HSE06 predicts that PtGeNiSi3 (Pm) (remark: doubtful: it includes the strain energy of another functional's geometry) has a formation energy from the elements of -0.20 eV atom⁻¹.

HSE06 predicts that HfPtRhZn (No. 119) (remark: doubtful: it includes the strain energy of another functional's geometry) has a formation energy from the elements of -1.07 eV atom⁻¹.

vdW-DF-cx predicts that HfO4Pt (No. 109) (remark: doubtful: it includes the strain energy of another functional's geometry) has a formation energy from the elements of -2.12 eV atom⁻¹.

LDA gives HgLi2S2Se2Si (No. 40) (remark: doubtful: it includes the strain energy of another functional's geometry) a formation energy from the elements of -0.82 eV atom⁻¹.

LDA predicts that Au2CoSn2 (No. 156) (remark: doubtful: it includes the strain energy of another functional's geometry) has a formation energy from the elements of -0.04 eV atom⁻¹.

SCAN+rVV10 gives Hg2SeTe (No. 5) (remark: doubtful: it includes the strain energy of another functional's geometry) a formation energy from the elements of -0.15 eV atom⁻¹.

r²SCAN gives SnTiF6 (Fm-3m) a formation energy from the elements of -3.18 eV atom⁻¹.

LDA gives BLiN2Zn (No. 119) a formation energy from the elements of -0.92 eV atom⁻¹.

PET-OMat-S (machine-learned potential) predicts that GeSi8Sn3 (No. 8) has a formation energy from the elements of 0.21 eV atom⁻¹.

r²SCAN predicts that Pb3HgS3Se (R3m) has a formation energy from the elements of -0.50 eV atom⁻¹.

r²SCAN predicts that Al5Ga3N8 (No. 6) (Pm order with 58% unlike pairs) has a formation energy from the elements of -1.31 eV atom⁻¹.

PBEsol gives GeNiSiY (No. 63) a formation energy from the elements of -0.89 eV atom⁻¹.